Computed values

| Compound | Space group | Method | Result |
|---|---|---|---|
| cryolite-type sodium aluminum hexahydride | - | r²SCAN | bulk over shear modulus 1.50; longitudinal sound speed 6.42 km/s; transverse sound speed 3.81 km/s; mean sound speed 4.22 km/s; Debye temperature 562 K; minimum lattice thermal conductivity 1.6 W/(m K) |
| K2YbMgAs2 | P-4m2 | HSE06 | calculated least direct gap 1.36 eV; calculated band gap with spin-orbit coupling 0.81 eV; calculated least direct gap with spin-orbit coupling 0.87 eV |